- La3Au4Sn2 (C2/m): HSE theoretical band gap 0.00 eV
- HfTa5Mo4 (P4/mmm): HSE theoretical band gap 0.00 eV
- SrTl<sub>3</sub>, thin film exposing the (111) face, about 8 Å thick: LDA+SOC theoretical band gap 0.00 eV
- CaBe2Ge2-type SrPd<sub>2</sub>Sb<sub>2</sub>: optB88-vdW theoretical band gap 0.00 eV [expt.: band gap 0 eV (CaBe2Ge2 type, a metal, no gap)]
- CaPtP (11-20) (P-6m2, #187), 16.1 Å film: GGA-PBEsol theoretical band gap 0.00 eV
- Mg2Cd3S3Se2 (Imm2): HSE theoretical band gap 2.33 eV
- Cu<sub>2</sub>InAlSe<sub>4</sub> (I-42m, #121): HSE12 theoretical band gap 1.55 eV
- Mg<sub>2</sub>ZnO<sub>3</sub>, thin film exposing the (001) face, about 13 Å thick ({100} on the underlying cubic axes), with Cu for the outermost Zn: HSE theoretical band gap 0.00 eV